DFT results

With MACE-MPA-0 (machine-learned potential), we obtain for monoclinic BaPtP2 in P2/m a wavenumber of the lowest-lying optical phonon at the Brillouin zone centre (negative if imaginary) of 74.75 cm^-1.
Calculations on CaF2 in Fm-3m (+1.12% shear strain between [001] and [110]) with PET-OMAD-S (machine-learned potential) yield an E_strained − E_unstrained of 0.177 meV/atom and a τ_shear of 0.384 GPa.
Calculations on monoclinic ZrTiZn10 in C2/m with PET-OMat-S (machine-learned potential) yield a V/N of 15.6 Å³/atom.
Calculations on tetragonal Ti6Mn4CoPd in I4/mmm with PET-OMat-S (machine-learned potential) yield a K_0 of 169 GPa.